Calculated properties

compound, space group, case, theory, remark, result
ordered Hf0.5Zr0.5O2, No. 7, "Pt on the Hf site (Pt_Hf), polar orthorhombic phase, Hf and Zr in alternate (001) planes, charge -1, spin 1/2, about C1 symmetry, nucleus: O with 1 Pt at 2.07 Å, 1 Hf at 2.17 Å and 2 Zr at 2.18 to 2.27 Å, 2.07 Å from the atom with the most spin", DD-PBE0 on HSE06 geometries, -, ¹⁷O isotropic hyperfine coupling constant -11.6 MHz; A_dip(¹⁷O) (A∥ = A_iso + 2A_dip) -3.16 MHz; ¹⁷O quadrupolar coupling constant CQ -4.08 MHz; net unpaired spin inside the atomic Voronoi polyhedron 0.014 electrons
Nb_3 on unpassivated Ge(100) p(2×2) (buckled-dimer reconstruction), -, minimum-energy piled-up or vertical arrangement, r2SCAN+rVV10, may include a change of the surface itself; an atom lies within the surface, "min. d(Nb–Nb), intracluster 2.52 Å; d_min to surface Ge 2.67 Å; qB(cluster) 2.43 e; net Hirshfeld spin moment of the cluster 0.0 μB; cluster adhesion energy referenced to the unrelaxed gas-phase cluster in its supported shape (positive means bound) 11.51 eV"